Q: What does r2SCAN give for an In atom (bonded to 5 O; 2.58 Å from the defect) at an O vacancy (charge +2; the missing O was bonded to 2 In and 1 Zn; nearest metals In at 2.4 Å, Zn at 2.5 Å, In at 2.6 Å, In at 3.3 Å and In at 3.6 Å) in amorphous InGaZnO_x (In/Ga/Zn molar ratio 10/1/1) (remark: such values missed their lab check, which had only other elements; a learned potential made the glass; the structure isn't a minimum in HSE06; includes a lasting rearrangement of the glass)?
A: The ¹¹⁵In quadrupole coupling C_Q (eQV_zz/h) is 228 MHz and the EFG asymmetry parameter η is 0.49.